formula, symmetry, system, theory, N(E) within ~0.2 eV of EF [states/eV per atom]
SnGe2, Imma, -, DFT-r2SCAN, 0.051
Ca₃Mg₂In₂, -, "film with its surfaces parallel to the (001) planes, thickness t ≈ 10 Å (ordered-cell indices), Li substitution at the outermost Ca sites", DFT-r2SCAN, 0.598